{"compound": "TlPdUSe3", "space_group": "Cmcm", "method": "r2SCAN+rVV10 shifted to the HSE06 gap", "refractive index along the a axis at 589 nm": 3.36, "n_b(589 nm)": 3.16, "c-axis refractive index at 589 nm": 3.26}
{"compound": "C8H12Cl4N4S2Zn", "space_group": "P-1", "method": "r2SCAN+rVV10", "conduction-band effective mass [m0]": 2.30}